First-principles data

Task: estimate the hybrid DFT (HSE06) result for an N atom (bonded to 1 H at 1.02 Å and 2 Si at 1.67 to 1.83 Å; 2.8 Å from the defect's centre; 1.1 Å into the amorphous Si3N4 from the interface) at an N vacancy (charge +1; 2.2 Å into the amorphous Si3N4 from the interface) in a stack of Si3N4/Si(111) interface (remark: one small model of the interface).
Answer: intrinsic-atomic-orbital (IAO) charge of N (ground state) -0.96 e